At the r2SCAN level, the (130) surface of MgZn4Se5 (I-4) shows a surface energy of 0.54 J/m^2. According to r2SCAN, the (112) surface of PbSiO4 (I-4) has a surface energy of 0.69 J/m^2. At the r2SCAN level, trigonal SrZrTeO6(11-22) surface (No. 149) shows a surface energy of 0.98 J/m^2. At the r²SCAN+U level, the (010) surface of FePO4 (Imma) (remark: may be polar) shows a surface energy of 0.99 J/m^2. At the r²SCAN+rVV10 level, monoclinic KTiPSe5(40-1) surface (No. 12) shows a surface energy of 0.24 J/m^2. At the PBEsol level, monoclinic Zr3SnO8(11-1) surface (No. 3) shows a surface energy of 1.26 J/m^2. According to r2SCAN, tetragonal zircon bismuth vanadate(100) surface (No. 141) has a surface energy of 0.38 J/m^2. At the r2SCAN level, cubic ZnBe3Se4(331) surface (No. 215) shows a surface energy of 0.70 J/m^2. At the r²SCAN+rVV10 level, triclinic AuSe4S2Br2(011) surface (No. 2) (remark: perhaps lowered by a distortion) shows a surface energy of 0.18 J/m^2. At the r²SCAN+rVV10 level, cubic Al4Sb3As(100) surface (No. 215) shows a surface energy of 1.02 J/m^2. At the r²SCAN+rVV10 level, hexagonal Sr3(BO3)As(10-12) surface (No. 194) (remark: may be polar) shows a surface energy of 1.46 J/m^2. At the r²SCAN+rVV10 level, beta-zinc molybdate(111) surface shows a surface energy of 0.83 J/m^2.